{"formula": "interstitial H in amorphous In-Al-Zn oxide (In:Al:Zn = 3:1:2)", "case": "154-atom sample no. 1", "xc": "r²SCAN", "remark": "a learned potential made the glass; not checked against measurements", "average site energy over all O sites, referenced to the lowest-energy configuration found, q = +1 [eV]": 0.83, "standard deviation of the energy over all O sites, charge +1 [eV]": 0.36}
{"formula": "interstitial H in amorphous Sn-Zn-O with an Sn/Zn atomic ratio of 1/2", "case": "154-atom supercell, sample 6", "xc": "r²SCAN", "remark": "a learned potential made the glass; not checked against measurements", "average site energy over all O sites, referenced to the lowest-energy configuration found, q = +1 [eV]": 0.79, "standard deviation of the energy over all O sites, charge +1 [eV]": 0.32}